compound & space group & system & functional & remark & result \\
\hline
double perovskite Ba2DySbO6 & - & fluorine atom occupying an oxygen lattice site (F_O) & r2SCAN with HSE06 band edges & - & PL FWHM (300 K, hole capture, initial charge -1) 0.77 eV \\
rooseveltite (BiAsO4) & - & tin atom occupying a bismuth lattice site (Sn_Bi) & r2SCAN with HSE06 band edges & - & (1+/1-) transition level above the valence band 2.54 eV; (1+/1-) transition level below the conduction band 2.28 eV \\
monoclinic HfO2 & P2_1/c, no. 14 & aluminum–calcium complex (Al_Hf–Ca_Hf) & r²SCAN & - & binding energy E_b for Al_Hf¹⁻ + Ca_Hf²⁻ → (Al_Hf–Ca_Hf)³⁻ (energy cost of separating the pair) -0.04 eV \\
baddeleyite-type TiO2 & P21/c & Ti vacancy, in the growth that favours it most & r2SCAN with HSE06 band edges & further charges may be stable & formation energy for E_F in the middle of the band gap 4.25 eV \\